DFT results

When ordered Cd₀.₅Zn₀.₅S₀.₇₅Se₀.₂₅ [#6] is calculated with DFT-PBE, the lowest Γ-point phonon frequency excluding acoustic modes (imaginary reported as negative) is 34.45 cm⁻¹.

We ran DFT-PBEsol on Au3Pb [Fm-3m] and found that its lowest Γ-point phonon frequency excluding acoustic modes (imaginary reported as negative) is 73.53 cm⁻¹.

We ran MACE-MPA-0 (machine-learned potential) on TaHfN [P4/nmm] and found that its lowest Γ-point phonon frequency excluding acoustic modes (imaginary reported as negative) is 56.31 cm⁻¹.

We ran DFT-PBE on α-cristobalite SiO2 [P41212] (-1.5% uniaxial strain along [001]) (remark: doubtful) and found that its lowest Γ-point phonon frequency excluding acoustic modes (imaginary reported as negative) is 55.68 cm⁻¹.

When HfSSe [P3m1] (+1.5% shear strain between [1-100] and [11-20]) is calculated with PET-MAD-S 1.6+D3(BJ) (machine-learned potential), the lowest Γ-point phonon frequency excluding acoustic modes (imaginary reported as negative) is 121.4 cm⁻¹.

We ran SevenNet-l3i5 (machine-learned potential) on NiCuAl₃ [#164] and found that its lowest Γ-point phonon frequency excluding acoustic modes (imaginary reported as negative) is 74.38 cm⁻¹.

We ran DFT-PBEsol on an ultrathin sheet of potassium bromide (KBr) and found that its lowest Γ-point phonon frequency excluding acoustic modes (imaginary reported as negative) is 32.66 cm⁻¹.

We ran DFT-PBEsol on MoNi [#187] and found that its lowest Γ-point phonon frequency excluding acoustic modes (imaginary reported as negative) is 158.1 cm⁻¹.

When beta-GaSe [P63/mmc] (+1.12% shear strain between [1-100] and [0001]) is calculated with PBE+D3(BJ), the lowest Γ-point phonon frequency excluding acoustic modes (imaginary reported as negative) is 19.60 cm⁻¹.

When PdCd₃ [#221] (uniaxial strain ∥ [001]: +3%, transverse dimensions constant) is calculated with PET-OMAD-S (machine-learned potential), the lowest Γ-point phonon frequency excluding acoustic modes (imaginary reported as negative) is 83.82 cm⁻¹.

We ran DFT (LDA) on ordered AlAs₀.₂₅P₀.₇₅ [#215] and found that its lowest Γ-point phonon frequency excluding acoustic modes (imaginary reported as negative) is 115.3 cm⁻¹.

We ran SevenNet-0 (machine-learned potential) on ordered Cd₀.₅Hg₀.₅Se₀.₅Te₀.₅ [#156] and found that its lowest Γ-point phonon frequency excluding acoustic modes (imaginary reported as negative) is 23.96 cm⁻¹.

When ordered Ge₀.₇₅Si₀.₂₅ [#160] (-2.25% (0001) biaxial strain) is calculated with DFT-PBEsol, the lowest Γ-point phonon frequency excluding acoustic modes (imaginary reported as negative) is 66.07 cm⁻¹.

When Na4IrO4 [I4/m] is calculated with PET-OMAD-S (machine-learned potential), the lowest Γ-point phonon frequency excluding acoustic modes (imaginary reported as negative) is 151.8 cm⁻¹.

We ran DFT-PBEsol on In2AlP2As [Imm2] and found that its lowest Γ-point phonon frequency excluding acoustic modes (imaginary reported as negative) is 67.27 cm⁻¹.

When ordered CdS₀.₅Te₀.₅ [#156] is calculated with PBE+D4, the lowest Γ-point phonon frequency excluding acoustic modes (imaginary reported as negative) is 27.31 cm⁻¹.

When Ti₃In₂Ga₃ [#187] is calculated with PET-OMat-S (machine-learned potential), the lowest Γ-point phonon frequency excluding acoustic modes (imaginary reported as negative) is 64.72 cm⁻¹.

We ran DFT (LDA) on rocksalt cesium fluoride [#225] (+4.5% (001) biaxial strain) and found that its lowest Γ-point phonon frequency excluding acoustic modes (imaginary reported as negative) is 76.66 cm⁻¹, its average ε_∞ is 2.444, its n_∞ (orientational average) is 1.563 and its birefringence (n_e − n_o) is 0.019. Experimentally, unstrained CsF (Fm-3m) has an electronic permittivity of 2.2 and a refractive index of 1.481 (at 589 nm).

When AuHg [#194] is calculated with DFT-PBE, the lowest Γ-point phonon frequency excluding acoustic modes (imaginary reported as negative) is 62.13 cm⁻¹.

We ran DFT-PBE on scandium phosphate (ScPO₄) [#82] (+0.8% (001) biaxial strain) and found that its lowest Γ-point phonon frequency excluding acoustic modes (imaginary reported as negative) is 29.81 cm⁻¹.

When an ultrathin sheet of SnSSe is calculated with DFT-PBE, the lowest Γ-point phonon frequency excluding acoustic modes (imaginary reported as negative) is 63.76 cm⁻¹.

We ran SevenNet-l3i5 (machine-learned potential) on Ta₃WO₈ [#10] (remark: doubtful: it relaxed to a cell whose proportions differ from the given one's by over 8%) and found that its lowest Γ-point phonon frequency excluding acoustic modes (imaginary reported as negative) is 68.43 cm⁻¹.

We ran PET-OMat-S (machine-learned potential) on Ti₄MoN₃ [#194] and found that its lowest Γ-point phonon frequency excluding acoustic modes (imaginary reported as negative) is -59.22 cm⁻¹.

When rutile germania [#136] ([100]–[001] shear strain: +6.75%) is calculated with PET-MAD-S 1.6 (machine-learned potential), the lowest Γ-point phonon frequency excluding acoustic modes (imaginary reported as negative) is 160.5 cm⁻¹.

We ran PET-OMat-S (machine-learned potential) on PbGe₂C₃ [#156] (same cell size and shape as PbSi₂C₃) and found that its lowest Γ-point phonon frequency excluding acoustic modes (imaginary reported as negative) is 74.43 cm⁻¹.

We ran PW91 on tungsten dioxide (WO₂) [#136] (same cell size and shape as SnO₂) and found that its lowest Γ-point phonon frequency excluding acoustic modes (imaginary reported as negative) is -365.8 cm⁻¹.

We ran PBE+D3(BJ) on HfPtSe4 [P2/m] and found that its lowest Γ-point phonon frequency excluding acoustic modes (imaginary reported as negative) is -84.09 cm⁻¹.

We ran MACE-MPA-0 (machine-learned potential) on ordered WRuGe₀.₅Si₃.₅ [#6] and found that its lowest Γ-point phonon frequency excluding acoustic modes (imaginary reported as negative) is 67.35 cm⁻¹.

When NbIrCoNi [#47] is calculated with DFT-PBEsol, the lowest Γ-point phonon frequency excluding acoustic modes (imaginary reported as negative) is 152.2 cm⁻¹.

We ran optB88-vdW on KSrZrNbO₆ [#216] and found that its lowest Γ-point phonon frequency excluding acoustic modes (imaginary reported as negative) is -99.87 cm⁻¹.

When RuRhAl [#47] is calculated with SevenNet-0 (machine-learned potential), the lowest Γ-point phonon frequency excluding acoustic modes (imaginary reported as negative) is -136.8 cm⁻¹.

When TiWTe8 [P422] is calculated with PET-OMat-S (machine-learned potential), the lowest Γ-point phonon frequency excluding acoustic modes (imaginary reported as negative) is 64.44 cm⁻¹.